We ran DFT (PBEsol) on a one-monolayer-thick NbOI2 nanosheet adopting the NbOI2 structure type (at +2% strain along the metal-oxygen chain axis with the other axis held, relaxed from a polar start) (remark: the same calculation in r2SCAN+rVV10 missed its lab check) and found that its polar displacement of the metals along the metal-oxygen chain axis is 0.146 Å.
When an NbOI2-type monolayer of NbOBr2 (at +1% biaxial strain, relaxed from a polar start) is calculated with DFT (PBEsol) (remark: the same calculation in r2SCAN+rVV10 missed its lab check), the polar displacement of the metals along the metal-oxygen chain axis is 0.137 Å.
We ran r2SCAN meta-GGA on monolayer NbOCl2 (NbOI2 type) (at +1% biaxial strain, relaxed from a polar start) (remark: the same calculation in r2SCAN+rVV10 missed its lab check) and found that its polar displacement of the metals along the metal-oxygen chain axis is 0.164 Å.